r²SCAN run on t-CPPD (Ca2P2O7·2H2O) finished: calculated smallest direct gap = 5.98 eV
HSE run on Ca6Sn2Ge [P-62m] finished: calculated smallest direct gap = 0.34 eV, calculated fundamental gap including spin–orbit effects = 0.16 eV, calculated SOC-corrected minimum direct gap = 0.32 eV
HSE run on Mg2Te3O8 [C2/c] finished: calculated smallest direct gap = 4.86 eV, calculated fundamental gap including spin–orbit effects = 4.76 eV, calculated SOC-corrected minimum direct gap = 4.83 eV
HSE run on CeAcN2I [P21/m] finished: calculated smallest direct gap = 2.76 eV, calculated fundamental gap including spin–orbit effects = 2.57 eV, calculated SOC-corrected minimum direct gap = 2.70 eV
HSE run on Na5CeSe4 [Immm] finished: calculated smallest direct gap = 2.93 eV
HSE run on ThO2 [Pnma] finished: calculated smallest direct gap = 5.04 eV, calculated fundamental gap including spin–orbit effects = 4.98 eV, calculated SOC-corrected minimum direct gap = 4.98 eV [observed: ThO2 (Fm-3m): band gap 5.5 eV (approximate)]
GW (G0W0@r²SCAN) run on LiScO2 [I41/amd] finished: calculated smallest direct gap = 6.78 eV, quasiparticle weight at the valence band maximum = 0.77, Z_CBM = 0.80
HSE run on C26H32N2O13 [C2] finished: calculated smallest direct gap = 4.57 eV, calculated fundamental gap including spin–orbit effects = 4.57 eV
HSE run on KLiZrSe3 [P21/m] finished: calculated smallest direct gap = 1.76 eV, calculated fundamental gap including spin–orbit effects = 1.62 eV, calculated SOC-corrected minimum direct gap = 1.62 eV
r²SCAN+rVV10 run on CsBi3S5 [Pnma] finished: calculated smallest direct gap = 1.73 eV, calculated fundamental gap including spin–orbit effects = 1.33 eV
HSE run on CsInSnI4 [I4mm] finished: calculated smallest direct gap = 1.23 eV, calculated fundamental gap including spin–orbit effects = 1.00 eV, calculated SOC-corrected minimum direct gap = 1.00 eV
r²SCAN run on CsRb3Cr2O8 [P-3m1] finished: calculated smallest direct gap = 3.46 eV
HSE run on C9H8O [P21/c] finished: calculated smallest direct gap = 3.56 eV, calculated fundamental gap including spin–orbit effects = 3.47 eV
r²SCAN run on Ba3TeO6 [Fm-3m] finished: calculated smallest direct gap = 4.43 eV, calculated fundamental gap including spin–orbit effects = 4.43 eV
HSE run on PuSeI [Pmmn] finished: calculated smallest direct gap = 2.11 eV
HSE run on YAgZrS4 [Imma] finished: calculated smallest direct gap = 1.45 eV, calculated fundamental gap including spin–orbit effects = 1.45 eV